crystal & space group & case & functional & V/N [Å3/atom] \\
\hline
Freon 12 & Fdd2 & at 4 GPa & HSE06+D3 & 16.0 \\